Computed values

alpha-Al2O3 (R-3c), interstitial Rh, in its lowest form at each charge
functional: HSE06
remark: not checked against measurements
relaxation volume (charge +3, Fermi level at the valence band top): 18.1 Å³
relaxation volume (charge +3, Fermi level at the conduction band bottom): 42.7 Å³
slope of the formation energy with tensile biaxial strain in the (001) plane (charge +3, Fermi level at the valence band top): 18 meV/%
slope of the formation energy with tensile strain under uniaxial stress along [100] (charge +3, Fermi level at the valence band top): 6 meV/%

IrSi (Pnma), MnP structure with b < a < c, under uniaxial tensile stress in the [001] direction
functional: RPBE
true tensile stress (at 1% tensile strain): 1.74 GPa
true tensile stress (at 2.5% tensile strain): 4.55 GPa
true tensile stress (at 5% tensile strain): 8.98 GPa
true tensile stress (at 7.5% tensile strain): 13.2 GPa
true tensile stress (at 10% tensile strain): 16.8 GPa
true tensile stress (at 12.5% tensile strain): 19.9 GPa